Computed values

With LAK on r2SCAN geometries, we obtain for an In atom (bonded to 4 O; to 5 O without the defect; 3.79 Å from the defect) at an O vacancy (charge 0; the missing O was bonded to 1 In, 1 Ga and 2 Zn; nearest metals Ga at 1.6 Å, Zn at 1.9 Å, Zn at 2.5 Å, In at 2.5 Å and Ga at 3.5 Å) in amorphous InGaZnO4 (cooled at 3 K/ps) (remark: such values missed their lab check, which had only other elements; a learned potential made the glass) a ¹¹⁵In NMR quadrupolar coupling parameter C_Q of 180 MHz.